{"formula": "CoNi2Te2", "sg": "Ibam, orthorhombic", "xc": "HSE06", "calculated bandgap energy [eV]": 0.00}
{"formula": "Rh4Co", "sg": "I4/m", "case": "(110) surface, 4.2 Å film", "xc": "vdW-DF-C09", "work function [eV]": 4.52}